Computed values

Calculations on BiZn7O3F13 [P-1] with DD-r2SCANH with spin-orbit coupling yield a calculated E_gap of 3.87 eV. With DFT-HSE06, we obtain for MgAlGeN3 [Cc] a calculated E_gap of 4.55 eV. With DFT-HSE06, we obtain for Ba2GdO3F [P4/nmm] a calculated E_gap of 4.58 eV. Calculations on KSrPaZrO6 [P2_1] with DFT-HSE06 yield a calculated E_gap of 5.39 eV.